First-principles data

Calculations on RbSr₂ReO₆ (P1̄) with r²SCAN yield a net magnetization of 0.00 μB/atom.
Calculations on Sc₄PtBi₂ (I4/mcm) with r²SCAN yield a net magnetization of 0.00 μB/atom.
With r²SCAN, we obtain for SrAlSiN₃ (P2₁) a net magnetization of 0.00 μB/atom.
With r2SCAN+D4, we obtain for (H₂SO₄)(N₃S₄)(HSO₄) (P1) a net magnetization of 0.00 μB/atom.
With PBE, we obtain for CsFe2As2 (I4/mmm) a net magnetization of 0.00 μB/atom.
Calculations on K₃LuBr₆ (R3̄c) with r2SCAN+rVV10 yield a net magnetization of 0.00 μB/atom.
Calculations on HgIBr (Pnma) with r2SCAN+D4 yield a net magnetization of 0.00 μB/atom.
Calculations on BiMn₆O₈(PO₄) (F4̄3m) with r²SCAN yield a net magnetization of 1.30 μB/atom.
Calculations on CsCdSbSe₃ (Ama2) with r²SCAN yield a net magnetization of 0.00 μB/atom.
Calculations on inverse perovskite Sr₃SbN with r2SCAN+rVV10 yield a net magnetization of 0.00 μB/atom.
With r²SCAN, we obtain for OsBeSi (I4mm) a net magnetization of 0.00 μB/atom.
Calculations on PN₃S₂Cl₄ (P1) with r2SCAN+D4 yield a net magnetization of 0.00 μB/atom.